With GFN1-xTB (tight binding), we obtain for SSe$_{3}$W$_{2}$ in Cm ((100) plane strained biaxially by -3%) (remark: doubtful) an electron effective mass m* of 0.51 m0.
Calculations on AlAs$_{4}$B$_{3}$ in P$\bar{4}$3m ((001) plane strained biaxially by -3%) with DFT (LDA) yield an electron effective mass m* of 0.31 m0.